Computed values

Compound, System, Functional, Result
the second transition state in the aqueous cleavage of the Si-O bond of Si(CH3)3-OH (a cluster model of a low-k organosilicate) by F⁻, "3 further explicit waters, etchant at 1 mol/L, associative path; at this point: Si-O breaks", B3LYP-D4/C-PCM, Si–O(leaving group) distance 2.817 angstrom; abs(ν_imag) 88 cm^-1
the product complex of the gas-phase silylation Hf(CH3O)4 + Si2H6 → Hf(CH3O)3(SiH3) + SiH3OCH3, singlet, ωB97X-D3(BJ), Si-O bond distance (bond that forms during the reaction) 1.75 angstrom; Si-O MBO (bond formed on reaction) 0.76
second transition state (TS2) in the mechanism by which HF cleaves the Si–O bond of Si(OSiH3)F2-OSiH3 (a cluster representing SiO2) in water, "6 further explicit waters, etchant at 1 mol/L, associative path; at this point: Si-O forms", B3LYP-D4/C-PCM, Si–O(leaving group) distance 1.717 angstrom; abs(ν_imag) 50 cm^-1; Si···O distance for the bond being formed 3.084 angstrom; angle between the incoming and leaving groups at the reaction center 77 deg
third transition state in the aqueous cleavage of the Si-O bond of Si(OSiH3)2F-OSiH3 (a cluster model of SiO2) by water, "3 further explicit waters, in pure water, associative path; at this point: H transfer", B3LYP-D4/C-PCM, Si–O(leaving group) distance 1.814 angstrom; abs(ν_imag) 454 cm^-1
first transition state in the aqueous cleavage of the Si-O bond of Si(C2H5)(OH)2-OSiH3 (a cluster model of a low-k film or a silane's monolayer) by F⁻, "3 further explicit waters, etchant at 1 mol/L, associative path; at this point: Si-F forms", B3LYP-D4/C-PCM, Si–O(leaving group) distance 1.681 angstrom; abs(ν_imag) 153 cm^-1; Si···F distance for the bond being formed 2.269 angstrom; angle between the incoming and leaving groups at the reaction center 171 deg
the second intermediate in the aqueous cleavage of the Si-O bond of Si(OH)2F-OSiH3 (a cluster model of SiO2) by water (helped by F⁻), "3 further explicit waters, etchant at 1 mol/L, associative path; at this point: adduct", B3LYP-D4/C-PCM, Si–O(leaving group) distance 1.748 angstrom
third transition state in the aqueous cleavage of the Si-O bond of Si(OH)3-OTi(OH)3 (a cluster model of a silicate of Ti) by acid hydrolysis with H3O⁺, "3 further explicit waters, etchant at 1 mol/L, associative path; at this point: Si-O breaks", B3LYP-D4/C-PCM, Si–O(leaving group) distance 2.242 angstrom; abs(ν_imag) 166 cm^-1
the intermediate in the aqueous cleavage of the Si-O bond of Si(OSiH3)2(CH3)-OSiH3 (a cluster model of a low-k organosilicate) by water (helped by H3PO4), "3 further explicit waters, etchant at 1 mol/L, associative path; at this point: adduct", B3LYP-D4/C-PCM, Si–O(leaving group) distance 1.983 angstrom
first transition state in the aqueous cleavage of the Si-O bond of Si(OSiH3)F2-OSiH3 (a cluster model of SiO2) by water (helped by F⁻), "3 further explicit waters, etchant at 1 mol/L, associative path; at this point: Si-O forms", B3LYP-D4/C-PCM, Si–O(leaving group) distance 1.616 angstrom; abs(ν_imag) 168 cm^-1; Si···O distance for the bond being formed 2.343 angstrom; angle between the incoming and leaving groups at the reaction center 82 deg
second transition state in the aqueous cleavage of the Si-O bond of SiH(OSiH3)2-OSiH3 (a cluster model of hydrogen silsesquioxane) by water, "3 further explicit waters, in pure water, associative path; at this point: H transfer", B3LYP-D4/C-PCM, Si–O(leaving group) distance 1.763 angstrom; abs(ν_imag) 370 cm^-1
INT2 for Si–O cleavage by HF in the SiO2 cluster model SiF3-OSiH3 in aqueous solution, "3 further explicit waters, etchant at 1 mol/L, associative path; at this point: adduct", B3LYP-D4/C-PCM, Si–O(leaving group) distance 1.766 angstrom
the second transition state in the aqueous cleavage of the Si-O bond of Si(NHSiH3)2(OH)-OSiH3 (a cluster model of silicon oxynitride) by HF2⁻, "3 further explicit waters, etchant at 1 mol/L, associative path; at this point: Si-O breaks and H transfer", B3LYP-D4/C-PCM, Si–O(leaving group) distance 1.936 angstrom; abs(ν_imag) 166 cm^-1